Within r²SCAN, Ba2Zr7O16 (No. 148) is found to have a m_e* of 2.60 m_e.

Within r2SCAN+rVV10, K2TiSeS2 (No. 63) is found to have a m_e* of 0.99 m_e.

Na3AlO3 (No. 14) was studied in r²SCAN, where its m_e* equals 0.43 m_e.

Within r2SCAN+rVV10, RaSr2S3 (P-3m1) is found to have a m_e* of 0.45 m_e.

Within r²SCAN, Mn4P6N12S (No. 217) is found to have a m_e* of 6.30 m_e.

Within r2SCAN+rVV10, C8H9FN6O (No. 2) is found to have a m_e* of 3.70 m_e.

Within r2SCAN+U, MnVO3 (No. 63) is found to have a m_e* of 2.40 m_e.

Ce2CdN2Te2 (P42/nmc) was studied in r²SCAN, where its m_e* equals 14.00 m_e.

Within r²SCAN, PaNpO4 (No. 166) is found to have a m_e* of 3.30 m_e.

Na3PO4·3H2O (R3) was studied in r²SCAN, where its m_e* equals 0.49 m_e.

RbSnICl2 (No. 11) was studied in r2SCAN+rVV10, where its m_e* equals 0.33 m_e.

LiAgTe (F-43m) was studied in r²SCAN, where its m_e* equals 0.15 m_e.